low quartz (SiO2), complex of an O self-interstitial and C incorporated on the Si sublattice, charge -1, spin 1/2, about C1 symmetry, nucleus: C with 4 O at 1.32 to 1.42 Å, part of the defect, 2.77 Å from the atom with the most spin by r2SCAN on HSE06 geometries (remark: this charge is never the stable one) → net unpaired spin inside the atomic Voronoi polyhedron -0.003 electrons
low-density a-InGaZnO4 model with ρ = 5.24 g·cm⁻³, Zn atom (bonded to 3 O; 3.05 Å from the defect) at an O vacancy (charge +2; the missing O was bonded to 1 Ga and 2 Zn; nearest metals Zn at 2.1 Å, Zn at 3.1 Å, Zn at 3.3 Å, Zn at 3.4 Å and In at 3.4 Å) by LAK on r2SCAN geometries (remark: such values missed their lab check; a learned potential made the glass; includes a lasting rearrangement of the glass) → QCC C_Q for Zn-67 -50.5 MHz
the reaction CH2NH2* → CH2* + NH2* on Ru(10-11) by RPBE//rev-vdW-DF2 (remark: not checked against measurements) → reaction energy at infinite separation of the adsorbed species -0.67 eV
the Σ21 (541)[-111] symmetric tilt grain boundary in CsCl-type IrAl by DFT-r2SCAN (remark: not checked against measurements) → ideal work of separation 3.10 J m-2